Simulation summary

Q: What does HSE06-D3(BJ)//r2SCAN+rVV10 give for the reaction CH3* → CH3(g) (desorption of a radical) at a surface Si atom at a step's edge on H-covered 4H-SiC(000-1) with bilayer steps, apart from the reacting sites (neighbouring Si site occupied by H, cell area 2.62 nm²) (remark: not checked against measurements)?
A: The reaction energy for desorption is 3.77 eV.

Task: estimate the HSE06-D3(BJ)//r2SCAN+rVV10 result for the reaction H* → H(g) (desorption of a radical) at a surface Al atom on AlAs (110) surface, otherwise clean (one As neighbor left uncapped, A_cell = 1.36 nm²) (remark: not checked against measurements).
Answer: reaction energy for desorption 1.54 eV

Q: What does RPBE//r2SCAN+rVV10 give for the reaction Ga(CH3)2* → GaCH3* + CH3(g) (desorption of a radical) at a surface As atom on GaAs (110) surface, otherwise clean (1.35 nm² supercell) (remark: not checked against measurements; includes a rearrangement of the surface)?
A: The reaction energy for desorption is 1.99 eV.

Task: estimate the HSE06-D3(BJ)//r2SCAN+rVV10 result for the reaction H* → H(g) (desorption of a radical) at a surface Ga atom on GaN (0001) face covered with adsorbed hydrogen (three-quarters of the surface atoms H-terminated, A = 1.05 nm² per cell) (remark: not checked against measurements).
Answer: reaction energy for desorption 3.58 eV

Task: estimate the HSE06-D3(BJ)//r2SCAN+rVV10 result for the reaction CH3* → CH3(g) (desorption of a radical) at a surface Ga atom on GaP (001) (2x4 mixed-dimer reconstruction, otherwise clean) (one P neighbor left uncapped, A_cell = 2.36 nm²) (remark: not checked against measurements).
Answer: reaction energy for desorption 1.39 eV

Q: What does r2SCAN+rVV10 give for the reaction Cl* → Cl(g) (desorption of a radical) at a surface C atom at a step's edge on otherwise H-covered 4H-SiC(0001) with bilayer steps (a neighbouring C bears H, 2.62 nm² cell) (remark: not checked against measurements)?
A: The reaction energy for desorption is 3.15 eV.

Q: What does HSE06-D3(BJ)//r2SCAN+rVV10 give for the reaction H* → H(g) (desorption of a radical) at a surface N adatom on AlN(0001)-(2×2):H with N adatoms (1.00 nm² supercell) (remark: not checked against measurements)?
A: The reaction energy for desorption is 5.18 eV.

Q: What does r2SCAN+rVV10 give for the reaction CH3* → CH3(g) (desorption of a radical) at a surface In atom on InP (001) (2x4 mixed-dimer reconstruction, otherwise clean) (one P neighbor left uncapped, A_cell = 2.77 nm²) (remark: not checked against measurements)?
A: The reaction energy for desorption is 1.11 eV.

Task: estimate the r2SCAN+rVV10 result for the reaction H* → H(g) (desorption of a radical) at a surface P atom on H-covered In0.5Ga0.5P(001)-2×2 (one H on each dimer, 1.28 nm² cell) (remark: not checked against measurements; one random arrangement of the alloy).
Answer: reaction energy for desorption 3.32 eV

Q: What does r2SCAN+rVV10 give for the reaction CH3* → CH3(g) (desorption of a radical) at a surface In atom on otherwise H-terminated InN(0001) (H on 3 of every 4 surface atoms, including a neighbouring In, 1.30 nm² slab cell) (remark: not checked against measurements)?
A: The reaction energy for desorption is 2.20 eV.

Task: estimate the ωB97M-V//r2SCAN+rVV10 result for the reaction Cl* → Cl(g) (desorption of a radical) at a surface Ga atom on otherwise H-covered GaN(0001) (H on three top atoms in four, a neighbouring Ga bears H, 1.05 nm² cell) (remark: not checked against measurements).
Answer: reaction energy for desorption 4.81 eV